DFT results

When the initial uptake of RuO4 with no inhibitor on bare Ta(110) versus amorphous SiO2 with 4.1 OH per nm² (precursor at 10 Pa) is calculated with transition-state theory on rev-vdW-DF2//r²SCAN+rVV10 (no better than guessing on published processes) (remark: this method missed its lab check on sticking probabilities; first steps on ideal surfaces, not a film's selectivity; one patch of a glass that a learned potential made; the limits are for a further step that takes 1 s or no time; the slab has a lower form; this approach missed its lab check on selectivity; uptake on Ta(110) may be too high), the lower limit of log10 of the uptake-rate ratio Ta(110)/SiO<sub>2</sub> at 150 °C is 12.2, the lower limit of log10 of the uptake-rate ratio Ta(110)/SiO<sub>2</sub> at 250 °C is 10.7, the lower limit of log10 of the uptake-rate ratio Ta(110)/SiO<sub>2</sub> at 350 °C is 9.6, the upper bound on log10 of the uptake-rate ratio, Ta(110) to SiO<sub>2</sub>, at 150 °C is 24.7, the upper bound on log10 of the uptake-rate ratio, Ta(110) to SiO<sub>2</sub>, at 250 °C is 23.1 and the upper bound on log10 of the uptake-rate ratio, Ta(110) to SiO<sub>2</sub>, at 350 °C is 21.9.